compound  space group  case  functional  remark  result
cubic VGaBa2O6  Fm-3m  -  GGA-PBEsol  -  isotropically averaged refractive index n(λ → ∞) 2.548; n_e − n_o 0.000
TaCoGe  P4/nmm  on the lattice of ZrCoGe  MACE-MPA-0 (machine-learned potential)  -  wavenumber of the lowest-lying optical phonon at the Brillouin zone centre (negative if imaginary) 77.54 cm⁻¹
rhombohedral AlGaIn3N5  R3m  -1.5% (10-10) biaxial strain  GGA-PBEsol  -  strain energy 5.458 meV atom⁻¹; mean in-plane stress (negative in compression) -4.323 GPa
monoclinic Sn2Ge2S3Te  Pm  -  r2SCAN+rVV10  -  density 5.034 g/cm3; mean nearest-neighbour distance 2.551 Å; cell length a 4.722 Å; unit cell dimension b 3.900 Å; length of lattice vector c 10.86 Å; conventional unit cell angle β 90.23 degrees
rhombohedral InZnIrBa  R3m  -  PET-OMAD-S (machine-learned potential)  -  ΔE_f -0.24 eV atom⁻¹
orthorhombic Bi3Al2In  Imm2  in the unit cell of InAl2Sb3  HSE  -  calculated E_gap 0.27 eV
eta-Sn4Au  Ccce  [001] axis strained by +1.6%, remaining dimensions unchanged  MACE-MPA-0 (machine-learned potential)  -  wavenumber of the lowest-lying optical phonon at the Brillouin zone centre (negative if imaginary) 14.96 cm⁻¹
rhombohedral Y2SrP  R-3m  -  optB88-vdW  -  D(E) averaged from about 0.2 eV below to about 0.2 eV above E_F 1.062 states/eV per atom; ⟨v_F⟩ 2.217 10⁵ m/s
cubic Ga4InMgS8  F-43m  uniaxial strain ε = -1% along [111]  GGA-PBEsol  without LO-TO splitting  highest-frequency Γ mode without LO–TO splitting 375 cm⁻¹
rhombohedral Hg3ZnTe4  R3m  in the unit cell of CdHg3Te4  r2SCAN+D4  -  calculated E_gap 0.00 eV
tetragonal AuAgBeSiS4  I-4  -  GGA-PBEsol  doubtful: the cell and its end members may not have kept one structure  excess enthalpy over a mechanical mixture of I-4 BeAg2SiS4 and I-4 BeAu2SiS4 -1.858 meV atom⁻¹
trigonal MoTaS3Se  P3m1  -  rVV10  -  ΔE_f -0.92 eV atom⁻¹
hexagonal PdSrO3  P6_322  -  GGA-PBEsol  -  total (electronic + ionic) dielectric constant 11.0
orthorhombic Ga4PAsSb2  Pmm2  -  HSE  without LO-TO splitting  highest-frequency Γ mode without LO–TO splitting 332 cm⁻¹
monoclinic RbAsS2  Cc  -  SevenNet-0 (machine-learned potential)  without LO-TO splitting  highest-frequency Γ mode without LO–TO splitting 376 cm⁻¹
MgZn2Ge3As6  C2  on the lattice of Zn2CdGe3As6  r²SCAN  -  wavenumber of the lowest-lying optical phonon at the Brillouin zone centre (negative if imaginary) 72.95 cm⁻¹